Simulation summary

PET-MAD-S 1.6 (machine-learned potential) run on In2AuCl3 (space group P-3m1) finished: formation energy per atom = -0.6 eV per atom